## amorphous phase of InGaZnO₄ (270 K/ps quench), Zn atom (bonded to 4 O; 2.84 Å from the defect) at interstitial H (charge +1; as a hydroxyl; nearest metals Zn at 2.6 Å, Ga at 2.7 Å, In at 2.7 Å, Zn at 2.7 Å and Zn at 2.8 Å)
HSE06 on r2SCAN geometries results
remark: such values missed their lab check; a learned potential made the glass
⁶⁷Zn quadrupolar coupling constant C_Q: 22.1 MHz